When one He atom in amorphous CaMgSi2O6 (at one cell's bottleneck, in a ring of 2 Mg, 3 Si and 5 O atoms, centred 1.86 Å from the nearest atom of the undisturbed glass, closest contact He to O 2.12 Å, at the transition state) is calculated with r²SCAN+rVV10 (remark: a learned potential made the glass), the q_Bader(He) is -0.04 e, the max. glass-atom displacement is 0.29 angstrom and the distortion energy of the glass matrix is 0.22 eV. We ran r²SCAN+rVV10 on one He atom in glassy As2Se3 (at the top of the barrier in one periodic cell's bottleneck, closest contact 2.68 Å between He of the gas and As of the glass, opening centred 2.32 Å from the nearest atom of the undisturbed structure) (remark: a learned potential made the glass) and found that its q_Bader(He) is -0.04 e, its max. glass-atom displacement is 0.46 angstrom and its distortion energy of the glass matrix is 0.15 eV. We ran DFT (r2SCAN) on He at a vacancy trap on the Mo sublattice of Mo3Al intermetallic (space group Pm-3n, no. 223) (He adjacent to 10 Mo and 4 Al) and found that its He Bader charge is -0.12 e and its QTAIM atomic basin volume of He is 5.4 Å³. We ran DFT (r2SCAN) on He at a vacancy trap on the V sublattice of vanadium silicide (VSi2) (space group P6222, no. 180) (He adjacent to 10 Si and 4 V) and found that its He Bader charge is -0.11 e and its QTAIM atomic basin volume of He is 4.8 Å³. We ran DFT (r2SCAN) on interstitial He in OsAl (space group Pm-3m) (most stable site, He next to 2 Os and 4 Al) and found that its He Bader charge is -0.16 e and its QTAIM atomic basin volume of He is 4.0 Å³. We ran r²SCAN+rVV10 on one He atom in amorphous GeSe2 (at one cell's lowest site, centred 3.69 Å from the nearest atom of the undisturbed glass, closest contact He to Se 3.70 Å, at rest) (remark: a learned potential made the glass) and found that its q_Bader(He) is -0.01 e, its max. glass-atom displacement is 0.02 angstrom and its distortion energy of the glass matrix is 0.00 eV. We ran DFT (r2SCAN) on helium hopping between interstitial positions in Ti (space group P63/mmc, no. 194) (He adjacent to 3 Ti at the highest saddle for diffusion parallel to the (001) plane) and found that its He Bader charge is -0.21 e and its QTAIM atomic basin volume of He is 4.7 Å³.